First-principles data

[r2SCAN on r2SCAN+rVV10 geometries] amorphous SiO2 with 4.1 Si-CH3 per nm², reacted atomic H (turned into CH4 (with CH3 from the slab, with no bond to the surface)), coverage 0.69 per nm² (remark: one small patch, and a learned potential made the glass; other products may be lower): ΔE_vac (adsorbate-covered minus adsorbate-free surface) = 0.11 eV
[r2SCAN on r2SCAN+rVV10 geometries] chlorine-terminated silicon (111) with one chlorine atom on each outermost silicon atom, reacted InMe3 (split into C2H6ClIn (with Cl from the slab, with no bond to the surface) and CH3 (on Si)), 0.87 nm⁻² coverage (remark: other products may be lower): ΔE_vac (adsorbate-covered minus adsorbate-free surface) = -0.03 eV
[r2SCAN on r2SCAN+rVV10 geometries] hydroxylated (001) face of monoclinic-phase HfO₂ bearing 7.6 bridging OH groups per square nanometer, adsorbed product of the step O-H* + O-Hf(NEtMe)3* → (O)2Hf(NEtMe)2* + HNEtMe (earlier: Hf(NEtMe)4 binds at O-H and loses NEtMe as HNEtMe), 0.95 nm⁻² coverage (remark: the product may have lower forms): ΔE_vac (adsorbate-covered minus adsorbate-free surface) = -0.61 eV
[r2SCAN on r2SCAN+rVV10 geometries] α-Al₂O₃ (0001) (hydroxylated, bridging OH: 15.3 nm⁻²), adsorbed product of the step O-H* + GaMe3 → O-GaMe2* + CH4, 0.73 nm⁻² coverage (remark: the product may have lower forms): ΔE_vac (adsorbate-covered minus adsorbate-free surface) = 0.31 eV